Calculated properties

r2SCAN run on RuIr3Co, (001) slab, around 10 Å in thickness, indices relative to the ordered structure's axes, outermost Ir exchanged for Cu finished: magnetic moment per atom = 0.67 μB/atom
rev-vdW-DF2 run on Zn5HgSe6 (space group P1, #1) finished: crystallographic density D_x = 6.357 g cm⁻³, average nearest-neighbour interatomic distance = 2.487 Å, a-axis lattice constant = 4.062 Å, b-axis lattice constant = 6.958 Å, unit cell dimension c = 10.05 Å, mean Hg–neighbor distance (2 nearest neighbors) = 2.582 Å
r2SCAN run on CaPb2SnTeS3 (space group Pm, #6) finished: crystallographic density D_x = 5.928 g cm⁻³, average nearest-neighbour interatomic distance = 2.826 Å, a-axis lattice constant = 7.456 Å, b-axis lattice constant = 4.259 Å, unit cell dimension c = 7.489 Å, β (conventional cell) = 110.2 degrees
PBEsol run on TaRh (space group P2/m), (001) surface, 4.5 Å film finished: γ_surf = 2.36 J m-2
HSE06 run on Ti4TaAl5 (1 1 0) surface (space group P4/mmm, #123), 4.0-Å-thick slab finished: E_vac − E_F = 4.01 eV
SCAN+rVV10 run on Ti2GaGe3, (010) slab, ~11 Å thick, indexed on the ordered crystal's axes finished: electronic DOS in a window of about ±0.2 eV centered on the Fermi energy = 0.636 states/eV per atom
LDA run on Tl2ZnF4 (1 0 0) surface (space group I4/mmm, #139), 10.3-Å-thick slab finished: ionization potential (IP) = 6.24 eV
PBEsol run on Y10Ga3Sb3 (space group P-62m), neutral Ga interstitial, 32-atom cell, from the pure elements finished: defect formation enthalpy ΔH_f = -0.22 eV